Computed values

- ordered GeS0.5Se0.5, sheet: WC electron affinity 3.40 eV
- Hf1 S1 Se1, sheet: PBEsol electron affinity 5.03 eV
- O1 S2 Sb2, sheet, in-plane uniaxial ε = +4.8%, ⊥ shortest lattice translation: LDA electron affinity 3.68 eV
- ordered Hf0.5Ti0.5SSe, sheet, in-plane εxx = εyy = +1.6%: revTPSS electron affinity 5.46 eV